According to DFT-r2SCAN, tetragonal Ba2MnFeO6 [P4/mmm, #123] has a near-Fermi-level density of states (DOS, window half-width ≈ 0.2 eV) of 0.104 states/eV per atom, a spin polarization near E_F of 82.06 % and a highest spin moment of any atom of 3.155 Bohr magnetons.
According to DFT-PBE, tetragonal CuBiOTe [P4/nmm, #129] (+1% (001) biaxial strain, out-of-plane dimension fixed) has a near-Fermi-level density of states (DOS, window half-width ≈ 0.2 eV) of 0.105 states/eV per atom, a strain energy per atom of 1.805 meV atom⁻¹ and a mean in-plane stress (negative in compression) of 1.579 GPa.